Simulation summary

ordered Zn0.75Cd0.25Se (P-43m, #215) | DFT (PBEsol) | longitudinal speed of sound in a polycrystal 4.177 km/s | transverse speed of sound in a polycrystal 1.907 km/s | elastic Debye temperature 222.9 K